Simulation summary

- an O vacancy with added N near the interface of amorphous HfO2 on amorphous In2O3, 0.0 Å into the amorphous HfO2 from interface 1: HISS (remark: one site in one model; a lower structure may be missing; includes a wider rearrangement of the stack; not checked against measurements) nitrogen binding energy (positive when bound, relative to the free atom) for a charge-conserving reaction at q = +2 2.25 eV, energy gain on capture of a free N atom (positive if bound), Fermi level at the a-In2O3 valence band maximum 6.51 eV, Eb(N) at EF = midgap of a-In2O3 (vs. free N atom, Eb > 0 means bound) 3.55 eV
- near-interfacial V_O defect with one N atom added, a-HfO2 on a-In3GaZn2O8, within non-crystalline In3GaZn2O8, 0.5 Å from interface no. 1: r²SCAN (remark: one site in one model; a lower structure may be missing; not checked against measurements) Eb(N) at EF = midgap of a-In3GaZn2O8 (vs. free N atom, Eb > 0 means bound) 3.18 eV
- near-interfacial V_O defect with one N atom added, a-Al2O3 on a-InGaZnO4, within non-crystalline InGaZnO4, 1.5 Å from interface no. 1: HISS (remark: one site in one model; a nearby site is lower; a lower state of another sort isn't counted; a lower structure may be missing; the passivant doesn't stay bonded at the defect; the defect moves or rebonds away from this site; its depth differs with its charge; not checked against measurements) energy gain on capture of a free N atom (positive if bound), Fermi level at the a-InGaZnO4 valence band maximum 6.98 eV, Eb(N) at EF = midgap of a-InGaZnO4 (vs. free N atom, Eb > 0 means bound) 3.43 eV
- near-interfacial V_O defect with one N atom added, a-Al2O3 on a-In3GaZn2O8, within non-crystalline In3GaZn2O8, 0.6 Å from interface no. 2: r²SCAN (remark: one site in one model; a lower structure may be missing; not checked against measurements) E_bind of N (isolated-atom reference, positive = stable against loss of the atom), EF at the amorphous In3GaZn2O8 CBM 4.64 eV
- V_O with added N near the a-SiO2/a-InGaZnO4 interface (model 2), within non-crystalline InGaZnO4, 2.3 Å from interface no. 1: HISS (remark: one site in one model; the defect moves or rebonds away from this site; an unsure charge correction; a lower structure may be missing; not checked against measurements) E_bind of N (isolated-atom reference, positive = stable against loss of the atom), EF at the amorphous InGaZnO4 CBM 4.54 eV
- near-interfacial V_O defect with one N atom added, a-HfO2 on a-InGa3Zn2O8, within non-crystalline HfO2, 0.1 Å from interface no. 2: HSE06 (remark: one site in one model; not checked against measurements) nitrogen binding energy (positive when bound, relative to the free atom) for a charge-conserving reaction at q = 0 3.69 eV
- near-interfacial V_O defect with one N atom added, a-Al2O3 on a-InGa3Zn2O8, within non-crystalline InGa3Zn2O8, 0.8 Å from interface no. 2: HSE06 (remark: one site in one model; not checked against measurements) nitrogen binding energy (positive when bound, relative to the free atom) for a charge-conserving reaction at q = 0 5.14 eV
- an O vacancy with added N near the interface of amorphous Al2O3 on bixbyite In2O3(001), 4.7 Å into the bixbyite In2O3 from interface 1: HISS (remark: one site in one model; not checked against measurements) nitrogen binding energy (positive when bound, relative to the free atom) for a charge-conserving reaction at q = +2 1.58 eV, nitrogen binding energy (positive when bound, relative to the free atom) for a charge-conserving reaction at q = +1 2.56 eV, nitrogen binding energy (positive when bound, relative to the free atom) for a charge-conserving reaction at q = 0 4.07 eV, energy needed to detach the bound N as a free atom when EF lies at the bixbyite In2O3 valence band maximum (VBM) 3.41 eV, N binding energy Eb (free-atom reference, positive if bound, EF at bixbyite In2O3 midgap) 1.64 eV, N removal energy referenced to the free atom at EF = Ev + Eg of bixbyite In2O3 (positive if bound) 5.12 eV